| crystal | system | theory | remark | result |
|---|---|---|---|---|
| α-cristobalite SiO2(101) with 4.9 F per nm² | ligand transfer F* + SiCl3(CH3) → Cl* + SiFCl2(CH3), which hands Cl to a top Si atom (originally bonded to 3 O and 1 F), 1.63 nm² cell | HSE06-D3(BJ)//r2SCAN+rVV10 | r2SCAN+rVV10 missed its lab check on barriers | Ea from the adsorbed state 2.10 eV; ΔETS (relative to the separated reactants) 1.66 eV; reverse barrier from the adsorbed products 1.99 eV; overall energy barrier, desorption included (largest energy rise from any state to any later state) 2.10 eV |
| F-terminated Si(100)-(2×1), one F per dimer atom | etch step (*Si)2(*SiF)Si• + PF5(g) → (*Si)2(*SiF)SiF + PF4(g) (the dangling bond taking F from PF5), surface unit cell of 1.18 nm² | r2SCAN+rVV10 | this method missed its lab check on barriers; its electronic state is in doubt; semilocal DFT tends to lower or remove radicals' barriers; the path was followed in a higher electronic state | Ea from the adsorbed state 0.66 eV; ΔETS (relative to the separated reactants) 0.32 eV; reverse barrier from the adsorbed products 0.03 eV |